PET-OMat-S (machine-learned potential) gives TiW3S6Te2 [P3m1] (remark: doubtful: it includes the strain energy of another functional's geometry) a ΔHf of -0.66 eV atom⁻¹.
rVV10 gives SrScF5 [P-1] (remark: doubtful: it includes the strain energy of another functional's geometry) a ΔHf of -3.94 eV atom⁻¹.